## CaMg3H4N4 (P2)
SOGGA results
energy of formation: -0.66 eV per atom